Computed values

* Hg$_8$SeTe$_7$ (Pmm2, no. 25), +1.2% biaxial strain in the (001) plane: GGA-PBEsol average volume per atom 34.1 Å³ per atom